Computed values

an O vacancy near the interface of amorphous HfO2 on amorphous InGaZn4O7, 6.7 Å into the amorphous InGaZn4O7 from interface 1, at a site bonded to 2 Ga + 1 Zn by DFT-HSE06 (remark: one site in one model; this method missed its lab check) => isotropic 69Ga hyperfine splitting constant of the atom bearing the most spin density, in the +1 charge state 1556.9 MHz
Al2O3/Al0.25Ga0.75N(0001) interface with a nearby nitrogen vacancy, 4.0 Å into the Al0.25Ga0.75N from interface 1, the Ga face, (0001), of Al0.25Ga0.75N against Al2O3, at a site bonded to 2 Al + 2 Ga by DFT-HSE06 (remark: one site in one model; this method missed its lab check) => isotropic 69Ga hyperfine splitting constant of the atom bearing the most spin density, in the 0 charge state 1453.5 MHz
V_N near the interface of coherently strained Al0.25Ga0.75N on GaN(0001), 0.9 Å into the GaN from interface 2, the N face, (000-1), of GaN against Al0.25Ga0.75N, at a site bonded to 1 Al + 3 Ga by DFT-HSE06 (remark: one site in one model; this method missed its lab check) => isotropic 69Ga hyperfine splitting constant of the atom bearing the most spin density, in the +2 charge state 80.2 MHz